Be on Al's site next to Zr on Al's site in wurtzite AlN [P63mc] (charge +1, spin 1/2, about C1 symmetry) was studied in HSE06 hybrid DFT, where its N↑ − N↓ summed over all Al atoms equals 0.01 electrons, its N↑ − N↓ summed over all Be atoms equals 0.01 electrons, its N↑ − N↓ summed over all N atoms equals 0.99 electrons and its N↑ − N↓ summed over all Zr atoms equals 0.00 electrons.

Within r²SCAN on HSE06 geometries, C on O's site next to Ca on Al's site in α-Al2O3 [R-3c] (charge 0, spin 1/2, about C1 symmetry) (remark: this charge is never the stable one) is found to have a N↑ − N↓ summed over all Al atoms of 0.10 electrons, a N↑ − N↓ summed over all C atoms of 0.63 electrons, a N↑ − N↓ summed over all Ca atoms of 0.01 electrons and a N↑ − N↓ summed over all O atoms of 0.27 electrons.

Within r²SCAN on HSE06 geometries, Al on Si's site next to interstitial F in 4H-SiC [P63mc] (4H polytype, charge -1, spin 1/2, on the hexagonal site of Si, about C1 symmetry) (remark: this charge is never the stable one) is found to have a N↑ − N↓ summed over all Al atoms of 0.04 electrons, a N↑ − N↓ summed over all C atoms of 0.86 electrons, a N↑ − N↓ summed over all F atoms of 0.06 electrons and a N↑ − N↓ summed over all Si atoms of 0.04 electrons.